Calculated properties

With RPBE on rescaled PBEsol geometries, we obtain for the ledge along [1-210] characteristic of vicinal planes tilted towards (10-10) from the (10-11) face of cobalt metal (Co) in P6_3/mmc (vicinal surface: (20-21), unreconstructed, step height: one layer, terrace width: 8.0 Å, terrace termination: short d12, edge termination: 2nd lowest PBEsol energy, min. CN: 6 (Co)) (remark: the same calculation in r2SCAN+rVV10 missed its lab check; depends on the convention for the terraces' area, here their perpendicular projection) a ledge formation energy per edge repeat unit of 383 meV and an E_step per unit length of 152.3 meV/Å.
Calculations on the open ledge with line direction [11-2] on the (111)-oriented surface of nickel disilicide (NiSi2) (fluorite-type, no reconstruction, one-trilayer-high step from the (375) vicinal surface, 9.5 Å wide terraces with full Si-Ni-Si termination, edge termination ranked third in stability by PBEsol at the midpoint of the chemical potential range, minimum coordination number 4 (on Ni), Si-deficient by 1 atom per period with respect to the crystal and its terraces) with RPBE on rescaled PBEsol geometries (remark: the same calculation in r2SCAN+rVV10 missed its lab check) yield a step energy per repeat unit at the midpoint of the pure-element chemical potential limits of 951 meV, a ledge energy per unit length at the centre of the chemical potential window set by the pure elements of 141.9 meV/Å, a step formation energy per period in the Ni-rich limit (μ_Ni of pure Ni) of 717 meV and a step formation energy per period in the Si-rich limit (μ_Si of pure Si) of 1186 meV.